{"formula": "amorphous InGaO_x (In/Ga = 1/5)", "case": "Ga atom (bonded to 4 O at 1.81 to 1.98 Å), quenched, defect-free, sample ID 3", "xc": "LAK on r2SCAN geometries", "remark": "such values missed their lab check; a learned potential made the glass", "quadrupole interaction constant C_Q of the ⁷¹Ga nucleus [MHz]": -24.7}
{"formula": "4H-SiC", "sg": "P63mc", "case": "Sc on Si's site next to interstitial O, 4H polytype, charge 0, spin 1/2, on the quasi-cubic site of Si, about Cs symmetry, nucleus: Sc with 1 O at 2.03 Å and 5 C at 2.08 to 2.77 Å, part of the defect, 2.42 Å from the atom with the most spin", "xc": "r2SCAN on HSE06 geometries", "remark": "not checked against measurements", "nuclear quadrupole coupling constant of ⁴⁵Sc [MHz]": -39.3}
{"formula": "XeF2 on unpassivated In0.5Ga0.5As(110)", "case": "coverage 0.69 × 10¹⁴ cm⁻², molecular state", "xc": "r2SCAN+rVV10", "remark": "the alloy is an ordered stand-in; at best metastable, as a reacted form is lower in r2SCAN+rVV10", "E_def(surface) [eV]": 0.03, "distortion energy of the adsorbate, E_dist,ads [eV]": 0.09, "interaction energy of the strained adsorbate and surface in the distortion/interaction analysis [eV]": -0.79, "nonlocal dispersion contribution to the adsorption energy [eV]": -0.18, "adsorption-induced change in zero-point energy [eV]": 0.00, "largest harmonic wavenumber of the adsorbed species [cm^-1]": 513}
{"formula": "H3PO4-assisted attack of water on Si(OH)3-OHf(OH)3 (a cluster representing hafnium silicate) that breaks the Si–O bond in aqueous solution", "case": "with 3 extra explicit water molecules and 1 M etchant, via an associative route", "xc": "PBE0-D3(BJ)/SMD//B3LYP-D4", "remark": "this method missed its lab check; includes the metal's uptake of water; the metal may hold too few waters; forms with a further bridge, which can be much lower, were left out", "free energy of the adduct intermediate relative to the isolated reactants at 25 °C [kJ/mol]": 15.4, "free energy of the product complex with respect to the isolated reactants at 25 °C [kJ/mol]": -72.0}
{"formula": "interstitial Zr inside the layer in free-standing monolayer ZrNCl (β)", "xc": "r2SCAN+rVV10 with spin–orbit coupling", "remark": "such values missed their lab check", "ε(1+/2+) − Ev [eV]": 1.27, "Ec − ε(1+/2+) [eV]": 0.92, "(+2/+1) transition level referenced to vacuum [eV]": -5.68}
{"formula": "SiH2Cl2 adsorbate on the Si termination of Mo3Si(110) with an existing N(CH3)2 adlayer (3.7 N(CH3)2 nm⁻²)", "case": "slab area 1.35 × 10⁻¹⁴ cm² per cell", "xc": "rev-vdW-DF2", "remark": "the layer rearranges into a higher form than its reference, and a lower one may exist; the search may have missed a lower arrangement of the layer", "adsorbate net charge from Bader charge analysis [e]": -0.61, "ΔWF on adsorption [eV]": 0.73, "highest-frequency harmonic mode of the adsorbate [cm^-1]": 1547}
{"formula": "cubic BN", "case": "Zr-for-B substitution next to a missing B atom (ZrB–VB), at the lowest point of the migration energy curve", "xc": "DFT-r2SCAN", "remark": "not checked against measurements", "relaxation volume of the defect with charge -2, electron chemical potential at the VBM [Å³]": 16.8, "relaxation volume in charge state -2 with the Fermi level at the conduction band minimum [Å³]": 15.8}
{"formula": "amorphous In-Ga-Zn oxide (In:Ga:Zn = 2:3:1)", "case": "O atom (bonded to 1 In and 3 Ga; 3.41 Å from the defect) at an O vacancy (charge +2; the missing O was bonded to 1 In and 2 Ga; nearest metals Ga at 1.9 Å, Ga at 2.3 Å, In at 2.5 Å, In at 3.0 Å and Ga at 3.2 Å)", "xc": "DFT-r2SCAN", "remark": "such values missed their lab check; a learned potential made the glass", "¹⁷O quadrupolar coupling constant C_Q [MHz]": 3.85, "asymmetry parameter of the nuclear quadrupole interaction": 0.44}